{"compound": "La3PuO4Cl4", "space_group": "Pmm2", "method": "r2SCAN+U", "saturation magnetisation μ_0M_s [T]": 0.25}
{"compound": "Sc6Co2Sn", "space_group": "Immm", "method": "DFT-r2SCAN", "saturation magnetisation μ_0M_s [T]": 0.005, "spin polarization at the Fermi level [%]": -4}
{"compound": "Ti12NiZn3", "space_group": "P4/mmm", "method": "DFT-r2SCAN", "saturation magnetisation μ_0M_s [T]": 0.11, "spin polarization at the Fermi level [%]": -5}
{"compound": "RhGeRuO6", "space_group": "P42nm", "method": "DFT-r2SCAN", "saturation magnetisation μ_0M_s [T]": 0.13, "spin polarization at the Fermi level [%]": 99}